Simulation summary

Task: estimate the evGW0@r²SCAN result for Cs4KCuO2Te in P4/mmm.
Answer: theoretical band gap 2.0 eV

Task: estimate the HSE result for ScNb4 in C2/m.
Answer: theoretical band gap 0.0 eV

Q: What does vdW-DF-C09 give for CsScH2P2O8 in P21/c?
A: The theoretical band gap is 5.0 eV.

Q: What does HSE give for Li2PbGeS3Se in Cmm2 (Cm ordering, 44% unlike pairs)?
A: The theoretical band gap is 2.6 eV.